Computed values

1. tetragonal CuNi$_6$O$_{12}$ [I$\bar{4}$m2]: r2SCAN ΔH$_f$ -0.92 eV/atom
2. triclinic Bi$_4$(O$_2$)F$_{10}$ [P$\bar{1}$]: r2SCAN+rVV10 ΔH$_f$ -2.28 eV/atom
3. cubic LuPtSn [F$\bar{4}$3m]: r2SCAN ΔH$_f$ -1.11 eV/atom
4. BaNiO₄Ra₂ [P4/nmm]: r2SCAN+U ΔH$_f$ -2.30 eV/atom
5. orthorhombic KAgAl$_2$S$_4$ [Pbca]: r2SCAN+rVV10 ΔH$_f$ -1.18 eV/atom
6. hexagonal ZnWN$_2$ [P6$_3$/mmc]: HSE06 ΔH$_f$ -0.23 eV/atom
7. monoclinic LaTe$_3$S [P2$_1$/m], spin-paired calculation: r2SCAN+rVV10 ΔH$_f$ -1.17 eV/atom
8. triclinic Cu$_5$V$_2$O$_8$ [P$\bar{1}$]: r2SCANh ΔH$_f$ -1.49 eV/atom
9. triclinic InSe$_3$ [P1]: r2SCAN+rVV10 ΔH$_f$ -0.36 eV/atom
10. LiHfPtGa [F-43m]: HSE06 ΔH$_f$ -0.95 eV/atom
11. TiS3 [P21/m]: r2SCAN+rVV10 ΔH$_f$ -1.16 eV/atom
12. orthorhombic MgCoB$_4$ [Pbam]: r2SCAN ΔH$_f$ -0.24 eV/atom
13. orthorhombic CaGaO(BO$_3$) [Ccc2]: r2SCAN ΔH$_f$ -2.71 eV/atom
14. cubic CaPb$_3$Te$_4$ [Pm$\bar{3}$m]: r2SCAN+rVV10 ΔH$_f$ -0.84 eV/atom
15. 10H-SiC [P3m1]: r2SCANh ΔH$_f$ -0.32 eV/atom [measured: SiC (cubic, beta, F-43m): formation enthalpy -65.3 kJ/mol (298.15 K)]
16. tetragonal Ca$_2$MgGe$_2$ [P4/mbm]: r2SCAN ΔH$_f$ -0.61 eV/atom
17. monoclinic LiBe$_2$BO$_4$ [Pc]: r2SCANh ΔH$_f$ -2.75 eV/atom
18. orthorhombic MgIn$_3$ON$_3$ [Pmc2$_1$]: r2SCAN+rVV10 ΔH$_f$ -0.74 eV/atom
19. rhombohedral NaHoS$_2$ [R$\bar{3}$m]: r2SCAN+rVV10 ΔH$_f$ -2.17 eV/atom
20. orthorhombic TaVO$_5$ [Pnma]: r2SCAN ΔH$_f$ -2.84 eV/atom
21. rhombohedral SrSn$_2$Sb$_2$ [R$\bar{3}$m]: r2SCAN+rVV10 ΔH$_f$ -0.51 eV/atom
22. tetragonal Li$_4$CaLaInTe$_2$ [P4/nmm]: r2SCAN ΔH$_f$ -0.88 eV/atom
23. monoclinic Ca$_2$CrHf$_4$V$_2$Si$_3$O$_{24}$ [C2]: r2SCAN ΔH$_f$ -3.10 eV/atom
24. monoclinic MgAl$_2$SiN$_4$ [P2$_1$]: r2SCAN+rVV10 ΔH$_f$ -1.53 eV/atom